adsorbate-free Ir (111) facet, surface Ir atom (bonded to 9 Ir, and to Si of the adsorbate; 0.1 Å above the adsorbate-free surface's top heavy atom) beside intact adsorbed SiH3, coverage 0.98 × 10¹⁴ cm⁻² by r²SCAN ΔSCF on r²SCAN+rVV10 geometries (remark: its lab check passed, but had no case like this; at best metastable, as a reacted form is lower) → Ir 4f7/2 BE (vs. E_F, one-point calibration to experiment) 60.41 eV, Ir 4f7/2 binding energy shift relative to the substrate peak -0.40 eV, initial-state contribution to the Ir 4f7/2 core-level shift relative to the substrate peak -0.58 eV, final-state contribution to the Ir 4f7/2 core-level shift relative to the substrate peak 0.18 eV
Pb2ZrTiO6 (space group R3m), interstitial Zn, with the pure elements as reservoirs by HSE06 (remark: a lower state may be missing; not checked against measurements) → charge-state +1 formation energy (E_F at the VB maximum) -0.06 eV
N dangling bond (backed by two Si) with S in place of the N near the interface of SiO2 on Si3N4, depth in a-Si3N4 = 4.4 Å, relative to interface 1 by HSE06 (remark: one site in one model; not checked against measurements) → passivation reaction energy (negative if exothermic) exchanging atoms with orthorhombic S8 and N2 molecules (Fermi level at mid-gap of amorphous Si3N4) -0.65 eV
Ge(100)-p(2×2) (clean, buckled dimers), surface Ge atom (bonded to 3 Ge, and to N of the adsorbate; 0.6 Å below the adsorbate-free surface's top heavy atom) beside intact adsorbed benzotriazole, coverage 0.78 × 10¹⁴ cm⁻² by HSE06 ΔSCF on r²SCAN+rVV10 geometries (remark: its lab check passed, but had no case like this; a 3p hole stands in for the 3d one) → binding energy E_b of the germanium 3d5/2 level with respect to the vacuum level of the surface without adsorbates (calibrated to one measured line) 34.27 eV, Ge 3d5/2 binding energy shift relative to the substrate peak 0.45 eV